Calculated properties

Q: What does r2SCAN+rVV10 give for α-PbO2-like TiO2 with Sn occupying 1 of the Ti sites in 8 formula units (at equilibrium lattice parameters) (remark: this method missed its lab check; these methods wrongly put other TiO2 phases below rutile; the α-PbO2-type cell's phonons weren't tested)?
A: The E_rel (rutile reference) is -32.7 meV per formula unit.

Task: estimate the r2SCAN with a full core hole result for an O atom (neighbours Ga at 1.83 Å (which has 4 O), Zn at 1.96 Å (4 O), In at 2.04 Å (5 O)) in a-InGaZnO (In:Ga:Zn = 5:1:6) (sample 1, generated by quenching, no defect introduced, smeared by 1 eV, energy axis anchored to the peak position measured for ZnO) (remark: not checked against measurements; a learned potential made the glass).
Answer: σ_peak (O K-edge absorption, 1st of 2 peaks) 0.68 Mb and O K-edge XAS intensity at the top of peak 2 of 2 (as a cross section) 1.33 Mb

Task: estimate the HSE06 on r2SCAN geometries result for a Zn atom (bonded to 4 O; 3.82 Å from the defect) at an O vacancy (charge +2; the missing O was bonded to 3 In and 1 Zn; nearest metals Zn at 1.9 Å, In at 2.3 Å, In at 2.4 Å, In at 2.6 Å and In at 3.4 Å) in a-InGaZnO (In:Ga:Zn = 3:1:2) (remark: such values missed their lab check; a learned potential made the glass; includes a lasting rearrangement of the glass).
Answer: ⁶⁷Zn quadrupolar coupling constant C_Q 34.9 MHz

Q: What does transition-state theory on r2SCAN+rVV10 give for the reaction NH2* + tBuCOOH → O2CtBu* + NH3 (tBuCOOH = pivalic acid) on amorphous Si3N4 surface with 4.3 NH2 nm⁻² and 4.3 NH nm⁻² (surface cell area 1.16 nm², p = 10 Pa) (remark: this method missed its lab check on sticking probabilities; its edge-sharing tetrahedra may be unusually reactive; one patch of a glass that a learned potential made; the slab has a lower form)?
A: The common logarithm of the net per-site reaction rate in s⁻¹ at 150 °C, competition from other reactions ignored is 1.5, the common logarithm of the net per-site reaction rate in s⁻¹ at 250 °C, competition from other reactions ignored is 1.1, the common logarithm of the net per-site reaction rate in s⁻¹ at 350 °C, competition from other reactions ignored is 0.9 and the common logarithm of the net per-site reaction rate in s⁻¹ at 450 °C, competition from other reactions ignored is 0.7.

Task: estimate the RPBE result for the point defect Nb_Ni in MnP-type nickel monosilicide [Pnma, #62] (remark: not checked against measurements).
Answer: V_rel 12.1 Å^3, slope of the defect formation energy versus biaxial strain in the (001) plane (tensile positive) -79 meV/% and strain coefficient of the formation energy for uniaxial stress along [100], tension positive -60 meV/%

Task: estimate the RPBE//r2SCAN+rVV10 result for the etch step HF(g) → F (on 1 Al) + H (on 1 Al and 2 Ni) (HF breaking its H-F bond) on bare NiAl(110) (0.92 nm² cell) (remark: not checked against measurements).
Answer: adsorption energy of the reactant in the initial state, negative when bound 0.04 eV and reaction energy from the separated reactants to the product -0.97 eV

Task: estimate the DFT-r2SCAN result for Al on Cu's site in CuAl [C2/m] (the 4i Cu site whose nearest neighbor is Al at 2.49 Å, cell with β = 125°).
Answer: Ω_rel (supercell size: 240 sites) 5.9 Å^3, d_min(defect–Cu) 2.49 Å and off-centre displacement of the Al defect atom from its site 0.10 Å

Q: What does rev-vdW-DF2//r2SCAN+rVV10 give for the reaction In* + 3 F* + 2 Zn(C2H5)2(g) → In vacancy + InF(C2H5)2(g) + 2 ZnF(C2H5)(g) at a top In atom (originally bonded to 6 F) on (01-12)-oriented InF3 surface (1.17 nm² supercell) (remark: r2SCAN+rVV10 missed its lab check on which materials etch)?
A: The energy change of the overall reaction per etched atom is 3.04 eV.

Task: estimate the r2SCAN on r2SCAN+rVV10 geometries result for the reaction Ta-O + H2 → Ta-H + H-O of one molecule with one Ta-O bond in a-Ta2O5 (for one representative 1.95 Å Ta–O bond, attacked Ta coordinated by 6 O, leaving O by 2 Ta, Ta–O–Ta angle 145°) (remark: the same calculation in r2SCAN+rVV10 missed its lab check on reaction energies; a learned potential made the glass; other bonds change too; the search is unsure in glasses with a metal; reducing the cations instead may be far more favourable; the attacked bond doesn't fully break).
Answer: E(product) − E(empty glass) − E(free molecule) 1.49 eV

Task: estimate the ωB97M-V/SMD//B3LYP-D4 result for the third transition state in the aqueous cleavage of the Ga-O bond of Ga(OH)2(H2O)-OGa(OH)2(H2O) (a cluster model of Ga2O3) by two HF (3 further explicit waters, etchant at 1 mol/L, its parts already together, a path on which the metal first binds the new group; at this point: Ga-O breaks).
Answer: Wiberg index of the scissile Ga–O bond to the leaving group 0.10, q_IAO(central Ga) 1.42 e and q_IAO(leaving O) -0.85 e

Task: estimate the optB88-vdW//rev-vdW-DF2 result for the reaction MoH2(Cp)* → MoH2* + (Cp)* on Mo/N-terminated β-Mo2N(001) (remark: this method puts whole depositions too far uphill).
Answer: surface reaction energy ΔE, each adsorbate in its own cell 0.59 eV

Q: What does r2SCAN-D4//ωB97X-D3(BJ) give for the removal of one oxygen atom from an isolated TaOF2 molecule to leave TaF2 (remark: not checked against measurements; a ground state's spin is unsure)?
A: The bond dissociation energy at 0 K is 8.13 eV.

Q: What does ωB97M-V//ωB97X-D3(BJ) give for the gas-phase dissociation GeHF2Cl⁺ → GeHFCl⁺ + F (remark: not checked against measurements)?
A: The 0 K dissociation energy is 1.83 eV.

Task: estimate the DFT-r2SCAN result for an O atom (neighbours Ga at 1.86 Å (which has 4 O), In at 2.15 Å (5 O), In at 2.30 Å (5 O), In at 2.30 Å (4 O); 3.57 Å from the defect) at an O vacancy holding one H (charge 0; as H on metal; the missing O was bonded to 1 In, 1 Ga and 1 Zn; nearest metals Zn at 1.7 Å, Ga at 1.9 Å, In at 2.8 Å, Ga at 3.2 Å and Zn at 3.7 Å) in amorphous InGaZnO4 of low density (4.75 g/cm³) (remark: not checked against measurements; a learned potential made the glass; it may ionize in a larger cell; this form is never the stable one in HSE06).
Answer: Fermi contact coupling A_iso of ¹⁷O -75.5 MHz, principal value of A(¹⁷O) with the smallest magnitude -67.9 MHz, intermediate-magnitude principal value of the ¹⁷O hyperfine tensor -68.5 MHz and principal ¹⁷O hyperfine coupling constant of largest magnitude -90.1 MHz

Task: estimate the RPBE result for adsorbed Al cluster of size n = 6 on Ir(111) (lowest-lying isomer found, unreacted with the support) (remark: the same calculation in r2SCAN+rVV10 missed its lab check).
Answer: binding energy per atom relative to isolated adatoms (positive = bound) 0.23 eV, formation energy per atom relative to the bulk metal -1.01 eV, Eb/n relative to isolated gas-phase atoms (positive = bound) 4.17 eV, binding energy relative to separate adsorbed clusters of 4 and 2 atoms (positive if bound) 0.66 eV and binding energy relative to separate adsorbed clusters of 3 and 3 atoms (positive if bound) 0.35 eV

Q: What does PBEsol ΔSCF on r2SCAN+rVV10 geometries give for an O atom (in ClMoO2; bonded to Mo, and to Ru of the surface) of the adsorbed product of the step MoO2Cl2 → MoO2Cl* + Cl* on (2×2)-O/Ru(0001) (0.25 ML, hcp hollow) (adsorbed at an areal density of 0.99/nm²) (remark: not checked against measurements; the product may have lower forms)?
A: The chemical shift of the oxygen 1s binding energy relative to oxygen bonded to molybdenum in MoO2Cl2 vapour, corrected by adding the work function of the adsorbate-free surface is -2.82 eV.